DFT results

- wurtzite ZnO, (10-10) face, 11.4 Å thick: PBEsol calculated energy band gap 0.85 eV; vs experimental value: bulk ZnO (wurtzite, P63mc): band gap = 3.37 eV
- Al2GaP2As (Imm2), (010) face, 5.9 Å thick: HSE06@PBE calculated energy band gap 1.09 eV
- Ge-I, (001) face, slab thickness 8.6 Å, H-passivated: HSEsol calculated energy band gap 1.79 eV
- ordered Zn0.2Cd0.8S0.8Se0.2 (Cm): HSE06@PBE calculated energy band gap 1.83 eV
- NbO2, isolated sheet: HSE06 calculated energy band gap 0.00 eV
- Ni2Fe (P2/m), (001) face, 18.1 Å thick: r2SCAN calculated energy band gap 0.00 eV
- LaO (Fm-3m): LDA calculated energy band gap 0.00 eV; vs experimental value: band gap = 0 eV (NaCl type, metallic, no gap)
- Ge2Si (C2/c), (001) face, slab thickness 6.5 Å, H-passivated: HSE06@PBE calculated energy band gap 1.82 eV
- SnGeSeTe (P4mm), (110) surface, 5.9 Å film: HSE06@PBE (remark: doubtful: the step to a band edge, which was taken from another method's bands, may not hold here) calculated energy band gap 1.27 eV
- CuAl, (110)-oriented film, roughly 8 Å in thickness, outermost Al sites occupied by Ir: MS2 calculated energy band gap 0.00 eV
- K2MnF4 (I4/mmm), (001) surface, 19.7 Å film: LDA calculated energy band gap 1.03 eV
- ordered In0.5Al0.5Se, isolated sheet: HSE06@PBE calculated energy band gap 2.76 eV
- PbSeO3 (P21/m): HSE06@PBE calculated energy band gap 3.94 eV; vs experimental value: band gap = 3.17 eV
- ordered Cd0.25Mg0.75S0.5Se0.5 (Cmm2): PBEsol calculated energy band gap 2.10 eV
- C54 TiGe2, (100) face, 7.5 Å thick: PBE calculated energy band gap 0.00 eV; vs experimental value: bulk TiGe2 (Fddd): band gap = 0 eV (metallic, no gap)
- ordered Ge0.5Si0.5O2 (P21), (100) face, 13.2 Å thick: HSE06@PBE calculated energy band gap 3.20 eV
- SnPb3Te2S2 (P4/mmm): MS2 calculated energy band gap 0.00 eV
- zircon-type YAsO4: HSE06@PBE calculated energy band gap 5.84 eV
- Ca3BN3 (P4/mmm): PBE calculated energy band gap 0.56 eV
- Pt6TeSe10S, sheet: r2SCAN calculated energy band gap 1.47 eV
- GaAl3As3Bi (R3m), (11-20) surface, 4.1 Å film: HSE06 calculated energy band gap 2.30 eV
- V2TaS6, isolated sheet: PBEsol calculated energy band gap 0.00 eV
- Sn3SiGeC3 (P3m1): rev-vdW-DF2 calculated energy band gap 0.00 eV
- Ta2O5 (Cmmm), (010) surface, 6.5 Å film: LDA calculated energy band gap 1.86 eV; vs experimental value: bulk Ta2O5 (phase not stated): band gap = 4.2 eV (300 K)